crystal; functional; result
orthorhombic SnCdO3; r²SCAN; "relative coherence contribution to the lattice thermal conductivity at 300 K (BTE, r2SCAN) 12 %; r2SCAN Boltzmann-transport lattice thermal conductivity anisotropy (highest/lowest direction) at 300 K 1.10; smallest eigenvalue of the κ_L tensor at 300 K (r2SCAN-BTE) 3.96 W/(m K); mode-averaged phonon linewidth normalized by frequency at 300 K with the r2SCAN meta-GGA 3.3 %; lattice contribution to the thermal conductivity at 300 K, maximized over direction (Boltzmann equation, r2SCAN functional) 4.38 W/(m K); phonon mean free path at 50% cumulative lattice thermal conductivity at 300 K (BTE, r2SCAN) 34.1 nm"
NbLuSr2O6 double perovskite; Boltzmann equation in r2SCAN; "relative coherence contribution to the lattice thermal conductivity at 300 K (BTE, r2SCAN) 15 %; avg. lattice thermal conductivity (LTC) at 300 K with the r2SCAN meta-GGA 3.04 W/(m K); r2SCAN Boltzmann-transport lattice thermal conductivity anisotropy (highest/lowest direction) at 300 K 1.06; smallest eigenvalue of the κ_L tensor at 300 K (r2SCAN-BTE) 2.98 W/(m K); average phonon linewidth-to-frequency ratio at 300 K from the Boltzmann transport equation with r2SCAN 3.2 %"